Computed values

cubic Na₂LiCrF₆ (Fm3̄m)
functional: harmonic phonons (r2SCAN+U, with PBE+U's Born charges)
lowest optical phonon frequency at Γ from r2SCAN+U (negative if imaginary): -128 cm^-1
r2SCAN+U wavenumber of the highest optical mode at Γ excluding the non-analytical term: 603 cm^-1
minimum phonon frequency over cell-doubling q-points calculated with r2SCAN+U (negative values indicate imaginary modes): -127 cm^-1
frequency of the most unstable phonon mode from r²SCAN+U (negative, or 0 if all modes are stable): -128 cm^-1
highest lattice vibrational frequency from r2SCAN with a Hubbard U correction: 663 cm^-1

trigonal Li₆CuCo₂O₆F₃ (P3̄1m)
functional: harmonic phonons (r2SCAN+U, with PBEsol+U's Born charges)
lowest optical phonon frequency at Γ from r2SCAN+U (negative if imaginary): 144 cm^-1
r2SCAN+U wavenumber of the highest optical mode at Γ excluding the non-analytical term: 654 cm^-1
minimum phonon frequency over cell-doubling q-points calculated with r2SCAN+U (negative values indicate imaginary modes): 66 cm^-1
frequency of the most unstable phonon mode from r²SCAN+U (negative, or 0 if all modes are stable): 0 cm^-1
highest lattice vibrational frequency from r2SCAN with a Hubbard U correction: 674 cm^-1
average phonon frequency (r2SCAN+U): 384 cm^-1

rhombohedral CuCrF₆ (R3̄)
functional: harmonic phonons (r2SCAN+U, with PBE+U's Born charges)
lowest optical phonon frequency at Γ from r2SCAN+U (negative if imaginary): 170 cm^-1
r2SCAN+U wavenumber of the highest optical mode at Γ excluding the non-analytical term: 534 cm^-1
minimum phonon frequency over cell-doubling q-points calculated with r2SCAN+U (negative values indicate imaginary modes): 99 cm^-1
frequency of the most unstable phonon mode from r²SCAN+U (negative, or 0 if all modes are stable): 0 cm^-1
highest lattice vibrational frequency from r2SCAN with a Hubbard U correction: 555 cm^-1
average phonon frequency (r2SCAN+U): 315 cm^-1

triclinic Li₃FeMoO₅ (P1̄)
functional: harmonic phonons (r2SCAN+U, with PBEsol+U's Born charges)
lowest optical phonon frequency at Γ from r2SCAN+U (negative if imaginary): 139 cm^-1
r2SCAN+U wavenumber of the highest optical mode at Γ excluding the non-analytical term: 653 cm^-1
minimum phonon frequency over cell-doubling q-points calculated with r2SCAN+U (negative values indicate imaginary modes): 76 cm^-1
frequency of the most unstable phonon mode from r²SCAN+U (negative, or 0 if all modes are stable): 0 cm^-1
highest lattice vibrational frequency from r2SCAN with a Hubbard U correction: 695 cm^-1
average phonon frequency (r2SCAN+U): 356 cm^-1